Calculated properties

Compound  System  Theory  Remark  Areal density of contacts from the film's O to the electrode's Rh [per nm²]  Shortest length of contacts from the film's O to the electrode's Rh [Å]  Mean length of contacts from the film's O to the electrode's Rh [Å]  Areal density of contacts from the film's Hf to the electrode's Rh [per nm²]  Shortest length of contacts from the film's Hf to the electrode's Rh [Å]  Mean length of contacts from the film's Hf to the electrode's Rh [Å]
a shorted capacitor of tetragonal (P42/nmc) HfO2 (100) between Rh(110) electrodes  8 cation planes thick, clamped to the polar phase's lattice, pseudocubic indices, fourfold axis in the plane along the polar phase's long axis, fcc Rh strained to fit the film, abrupt single-domain model, at the narrower of its two interfaces  r²SCAN+rVV10  not checked against measurements; the film reconstructed here  7.6  2.00  2.04  17.8  2.72  3.24